{"formula": "gaseous GaCl2(SMe2)", "case": "name: dichloro(dimethyl sulfide)gallium", "xc": "ωB97M-V//ωB97X-D3(BJ)", "remark": "not checked against measurements", "adiabatic IE [eV]": 6.47}
{"formula": "gaseous RuO2", "case": "name: ruthenium dioxide", "xc": "CCSD(T)//ωB97X-D3(BJ)", "remark": "not checked against measurements", "adiabatic IE [eV]": 9.83, "electron affinity (vertical) [eV]": 2.09, "EA_ad [eV]": 2.27, "E(neutral) − E(anion) at the anion's equilibrium geometry [eV]": 2.20}
{"formula": "gaseous ZnF2", "case": "name: zinc difluoride", "xc": "ωB97M-V//ωB97X-D3(BJ)", "remark": "not checked against measurements", "adiabatic IE [eV]": 13.65, "electron affinity (vertical) [eV]": 0.22, "EA_ad [eV]": 0.90, "E(neutral) − E(anion) at the anion's equilibrium geometry [eV]": 2.12}
{"formula": "gaseous NClBr2", "case": "name: dibromochloroamine", "xc": "B2GP-PLYP-D3(BJ)//ωB97X-D3(BJ)", "remark": "not checked against measurements", "adiabatic IE [eV]": 9.17, "electron affinity (vertical) [eV]": 1.51, "EA_ad [eV]": 2.47, "E(neutral) − E(anion) at the anion's equilibrium geometry [eV]": 3.40}
{"formula": "gaseous ZrCl(OMe)", "case": "name: chloro(methoxo)zirconium", "xc": "r2SCAN-D4//ωB97X-D3(BJ)", "remark": "not checked against measurements; a ground state's spin is unsure", "adiabatic IE [eV]": 6.41, "electron affinity (vertical) [eV]": 0.74, "EA_ad [eV]": 0.77}
{"formula": "gaseous RuI2(CO)", "case": "name: carbonyldiiodoruthenium", "xc": "B2GP-PLYP-D3(BJ)//ωB97X-D3(BJ)", "remark": "not checked against measurements; a ground state's spin is unsure", "adiabatic IE [eV]": 8.23}
{"formula": "gaseous GaCl3(AsH3)", "case": "name: (arsine)trichlorogallium", "xc": "ωB97M-V//ωB97X-D3(BJ)", "remark": "not checked against measurements; DFT may falsely share the charge between the ion's pieces", "adiabatic ionization energy (cation is a weakly bound complex of fragments) [eV]": 9.60}
{"formula": "gaseous AlCl2(NMe2)", "case": "name: dichloro(dimethylamido)aluminium", "xc": "ωB97M-V//ωB97X-D3(BJ)", "remark": "not checked against measurements", "adiabatic IE [eV]": 8.41, "EA_ad [eV]": 0.59, "E(neutral) − E(anion) at the anion's equilibrium geometry [eV]": 1.68}